Calculated properties

gas-phase reaction Al(CH2CHCH2)(CH3)2 → AlH(CH3)2 + CH2CCH2
functional: CCSD(T)//PBE0-D3(BJ)
remark: the same calculation in ωB97M-V missed its lab check on main-group barriers; a bond opens before this saddle, over an unknown barrier
activation enthalpy at 298 K (one step): 184.9 kJ/mol

gas-phase reaction Pt(CH3)3Cp → Pt(CH3)2 + cyclo[CH(CH3)CHCHCHCH]
functional: ωB97M-V//PBE0-D3(BJ)
remark: this method missed its lab check on main-group barriers
activation enthalpy at 298 K (one step): 196.6 kJ/mol

gas-phase abstraction Ru(dmbd)(CO)3 + NH2 → Ru(CH3C(CH2)C(CH2)CH2)(CO)3 + NH3, dmbd: 2,3-dimethylbutadiene
functional: PBE0-D3(BJ)//ωB97X-D3(BJ)
remark: the same calculation in ωB97M-V missed its lab check on activation energies
activation enthalpy at 298 K (from separated reactants, doublet path): 10.6 kJ/mol

the gas-phase reaction MoOCl4 + SiH(OSiH3)3 → MoH(O)Cl3 + SiCl(OSiH3)3, second reactant: a molecular model of a hydride; surface modeled: silica
functional: ωB97M-V//ωB97X-D3(BJ)
remark: not checked against measurements; part of the path wasn't followed, so the barrier may be higher
activation enthalpy at 298 K (from separated reactants, singlet path): 52.5 kJ/mol

gas-phase insertion WH2Cp2 + SiH2 → WH(SiH3)Cp2
functional: r2SCAN-D4//ωB97X-D3(BJ)
remark: the same calculation in ωB97M-V missed its lab check on activation energies
activation enthalpy at 298 K (from separated reactants, singlet path): -103.3 kJ/mol

silyl-transfer reaction Nb(CH₃)₃Cl₂ + SiH₄ → Nb(SiH₃)(CH₃)₃Cl + HCl in the gas phase
functional: r2SCAN-D4//ωB97X-D3(BJ)
remark: not checked against measurements; the saddle lies below the separated products
activation enthalpy at 298 K (from separated reactants, singlet path): 165.3 kJ/mol

gas-phase reaction SiH3OCH(CH2N(CH3)2)(CH3) → SiHOCH(CH2N(CH3)2)(CH3) + H2
functional: ωB97M-V//PBE0-D3(BJ)
remark: this method missed its lab check on main-group barriers
activation enthalpy at 298 K (one step): 256.4 kJ/mol

gas-phase ligand exchange via proton transfer TiCl₄ + CH₃CH(CH₃)OH → Ti(CH₃CH(CH₃)O)Cl₃ + HCl
functional: PW6B95-D3(BJ)//ωB97X-D3(BJ)
remark: the same calculation in ωB97M-V missed its lab check on activation energies
activation enthalpy at 298 K (from separated reactants, singlet path): 12.3 kJ/mol

gas-phase ligand exchange Ru(C2H5)Cp(CO)2 + Si2H6 → RuHCp(CO)2 + CH3CH2SiH2SiH3
functional: PBE0-D3(BJ)//ωB97X-D3(BJ)
remark: not checked against measurements; part of the path wasn't followed, so the barrier may be higher
activation enthalpy at 298 K (from separated reactants, singlet path): 156.7 kJ/mol

the gas-phase reaction Al(N(CH3)2)2(EtCp) → Al(cyclo[C(CH2CH2)CHCHCHCH])(N(CH3)2) + HN(CH3)2
functional: rev-vdW-DF2//PBE0-D3(BJ)
remark: the same calculation in ωB97M-V missed its lab check on main-group barriers; a bond opens before this saddle, over an unknown barrier
activation enthalpy at 298 K (one step): 132.9 kJ/mol

gas-phase reaction WO2I2 + H2 → WO2HI + HI
functional: ωB97M(2)//PBE0-D3(BJ)
remark: not checked against measurements
activation enthalpy at 298 K (one step, from separated reactants): 152.3 kJ/mol

the gas-phase abstraction Ru(cymene)(chd) + OH → Ru(cyclo[C(C(CH3)2)CHCHC(CH3)CHCH])(chd) + H2O, chd: 1,3-cyclohexadiene, cymene: p-cymene
functional: ωB97M-V//ωB97X-D3(BJ)
remark: this method missed its lab check on activation energies
activation enthalpy at 298 K (from separated reactants, doublet path): -43.1 kJ/mol